formula & case & theory & remark & result \\
\hline
dissociation of adsorbed RuH$_2$(PF$_3$)$_4$ into adsorbed RuH$_2$(PF$_3$)$_3$ and PF$_3$ on Al-terminated RuAl(100) with 13.6 preadsorbed H atoms per nm² & 1.61 nm² cell & harmonic transition-state theory on r2SCAN+rVV10//rev-vdW-DF2 & the same calculation in rev-vdW-DF2 missed its lab check on clean surfaces' barriers; an adsorbed state may be short-lived; it may split as it lands; only an estimate, as no saddle converged; may be too fast, as any rise to the separated fragments isn't counted & log10 k$_{fwd}$ (s⁻¹) at 200 °C 6.9; log10 k$_{fwd}$ (s⁻¹) at 300 °C 8.2; log10 k$_{fwd}$ (s⁻¹) at 400 °C 9.1 \\
cubic Sc$_2$O$_3$ & Va$_{O}$–Al$_{Sc}$ center, charge +2, on the Sc site with 6 O at 2.08 to 2.16 Å, atom: O with 1 Al at 1.92 Å and 3 Sc at 2.07 to 2.27 Å, 1.9 Å from the defect & r2SCAN ΔSCF & such values missed their lab check & ΔBE(O 1s) vs. defect-free bulk 0.73 eV; O 1s initial-state CLS vs. defect-free bulk 0.63 eV; ΔE$_B$(O 1s) due to final-state effects (vs. the pristine host) 0.10 eV \\
amorphous 5:1:3 indium-gallium-zinc oxide & Zn atom (bonded to 4 O at 1.92 to 2.04 Å) (the highest in coupling of 3 such), defect-free, quenched sample 5 & LAK on r2SCAN geometries & such values missed their lab check; a learned potential made the glass & ⁶⁷Zn quadrupolar coupling constant C_Q 33.4 MHz \\
acid dissociation [Pd(C$_2$H$_8$N$_2$)(H$_2$O)$_2$]²⁺ ⇌ [Pd(C$_2$H$_8$N$_2$)(OH)(H$_2$O)]⁺ + H⁺ in water & ligand, in any protonation state: ethylenediamine & LC-ωPBE-D3(BJ)/SMD//B3LYP-D4 with no outer waters and a literature proton hydration energy & the same calculation in ωB97M-V/SMD missed its lab check; the method's mean absolute error on like measurements is 4.1 log units & acid dissociation exponent at 25 °C 5.8 \\